First-principles data

| compound | space group | system | method | remark | result |
|---|---|---|---|---|---|
| Si-C cleavage by OH⁻(aq) in Si(OH)₃-CH(SiH₃)₂ (cluster model for SiC or SiCO) | - | extra explicit waters: 3, etchant: 1 M, mechanism: associative | r²SCAN-D4/SMD//B3LYP-D4 | this method missed its lab check | Gibbs energy barrier at 25 °C (largest rise from the reactants or any minimum reached first) 77.4 kJ/mol; log10 of the Eyring rate per bond in s⁻¹ (25 °C, 1 mol/L of etchant) -0.8 |
| diamond cubic Si | Fd-3m | Pt on Si's site next to interstitial C, charge +1, spin 1/2, about Cs symmetry, nucleus: Si with 1 C at 1.81 Å and 3 Si at 2.34 to 2.39 Å, 1.81 Å from the atom with the most spin | r²SCAN on HSE06 geometries | the isotropic part lacks core polarization | isotropic ²⁹Si hyperfine coupling a 28.7 MHz; axial ²⁹Si hyperfine coupling b (A∥ = a + 2b) 0.99 MHz |
| an isolated pair of neutral Nb and Te atoms | - | lowest electronic state found, positive if the Te end is positive | scalar-relativistic r²SCAN | - | dipole moment (1.4 Å apart) 0.93 D; dipole moment (1.5 Å apart) 0.30 D; dipole moment (1.6 Å apart) -1.09 D; dipole moment (1.8 Å apart) -2.32 D; dipole moment (2 Å apart) -3.09 D; dipole moment (2.2 Å apart) -3.78 D |
| CNH on the (101̄1) surface of ruthenium | - | - | optB88-vdW//rev-vdW-DF2 | the same calculation in rev-vdW-DF2 missed its lab check | formation energy (against CH4(g), NH3(g) and H2(g)) 0.80 eV |
| single ruthenium adatom on the (100) surface of copper with quarter-monolayer sulfur coverage | - | - | transition-state theory on r²SCAN+rVV10 | not checked against measurements; functionals disagree on its spin; the added element's arrangement is assumed | rate per path of hopping in the easiest direction (25 °C) 2.1e-07 s⁻¹; rate per path of hopping in the easiest direction (100 °C) 0.0017 s⁻¹; rate per path of hopping in the easiest direction (250 °C) 47 s⁻¹; rate per path of hopping in the easiest direction (400 °C) 14000 s⁻¹ |
| removal of one iodine atom from an isolated AsOI molecule to leave AsO | - | - | r²SCAN-D4//ωB97X-D3(BJ) | not checked against measurements | bond dissociation energy at 0 K 2.34 eV |
| amorphous SiO₂ with 4.1 Si-CH₃ groups/nm² | - | C atom (in a molecule with no bond to the surface; bonded to H, 2 C and Hf; one of 8 alike) of intact adsorbed Hf(MeCp)2Me(OMe), coverage 0.69 × 10¹⁴ cm⁻² | r²SCAN on r²SCAN+rVV10 geometries | one small patch, and a learned potential made the glass | Bader charge of C (ground state) -0.12 e; Bader charge of C (with the core hole, counting its charge) -1.27 e; adsorbate's gain of Bader electrons with the core hole (which overstates the charge transfer) 0.04; range of the initial-state C 1s shifts over the like atoms (highest less lowest) 0.23 eV |
| clean α-Al₂O₃(0001) | - | surface Al atom (bonded to 3 O, and to Cl of the adsorbate; 0.2 Å above the adsorbate-free surface's top heavy atom) beside intact adsorbed SiCl4, coverage 0.73 × 10¹⁴ cm⁻² | PBEsol ΔSCF on r²SCAN+rVV10 geometries | its lab check passed, but had no case like this; at best metastable, as a reacted form is lower | core-level Al 2p3/2 binding-energy shift (relative to the substrate's own line) 0.19 eV |